Calculated properties

Task: estimate the r²SCAN ΔSCF result for a missing Hf atom complexed with an interstitial H atom (v<sub>Hf</sub>–H<sub>i</sub>) in zircon-type HfSiO<sub>4</sub> (charge -1, atom: Hf with 7 O at 1.97 to 2.22 Å, 3.6 Å from the defect) (remark: such values missed their lab check, which had only other elements; the frozen core may make Hf's shifts 10 to 20% too large).
Answer: core-level Hf 4f binding-energy shift (relative to the perfect crystal) -0.49 eV, initial-state part of the Hf 4f shift (relative to the perfect crystal) -0.55 eV and final-state (screening) part of the Hf 4f shift (relative to the perfect crystal) 0.06 eV

Task: estimate the PBEsol ΔSCF on r²SCAN geometries result for a Hf atom (bonded to 6 O at 1.98 to 2.28 Å; bonded to the added O; 3.0 Å into the amorphous HfO2 from the electrode's outer plane) at interstitial O (1.9 Å into the amorphous HfO2 from the electrode's outer plane) in a stack of amorphous HfO<sub>2</sub> sandwiched between TaN(001) electrodes with 4.8 additional O atoms/nm² (remark: atoms' shifts narrowly missed their lab check; one small model of the interface; the stack has a lower, rebuilt form; includes a wider rearrangement of the stack; without the defect, a final state screened by an electron from the metal, up to 1 eV under the poorly screened one; a final state screened by an electron from the metal, up to 1 eV under the poorly screened one; the frozen core made Hf's shifts 21% too large in test molecules).
Answer: core-level Hf 4f binding-energy shift (relative to the same atom without the defect) -0.09 eV, initial-state part of the Hf 4f shift (relative to the same atom without the defect) -0.13 eV and final-state (screening) part of the Hf 4f shift (relative to the same atom without the defect) 0.04 eV

Q: What does PBEsol ΔSCF on HSE06+D3(BJ) geometries give for a Hf atom (bonded to 7 O at 2.05 to 2.50 Å and 1 Cl at 2.38 Å; bonded to the added Cl; 2.8 Å into the amorphous HfO2 from the interface) at an O dangling bond (backed by one Hf) with Cl in place of the O (charge 0; 1.2 Å into the amorphous HfO2 from the interface) in a stack of a-HfO<sub>2</sub>-coated WSe<sub>2</sub> monolayer (remark: atoms' shifts narrowly missed their lab check; one small model of the interface; the frozen core made Hf's shifts 21% too large in test molecules)?
A: The core-level Hf 4f binding-energy shift (relative to the mean line inside the amorphous HfO2 without the defect) is 0.03 eV, the initial-state part of the Hf 4f shift (relative to the mean line inside the amorphous HfO2 without the defect) is 0.19 eV and the final-state (screening) part of the Hf 4f shift (relative to the mean line inside the amorphous HfO2 without the defect) is -0.16 eV.

Task: estimate the HSE06 ΔSCF result for a Hf atom (bonded to 7 O at 2.01 to 2.71 Å; 2.7 Å from the defect's centre; 3.9 Å into the amorphous HfO2 from the interface) at interstitial H (charge +1; 1.8 Å into the amorphous HfO2 from the interface) in a stack of amorphous HfO2 on amorphous InGaZn4O7 (remark: atoms' shifts narrowly missed their lab check; one small model of the interface; the frozen core made Hf's shifts 21% too large in test molecules).
Answer: core-level Hf 4f binding-energy shift (relative to the same atom without the defect) 0.56 eV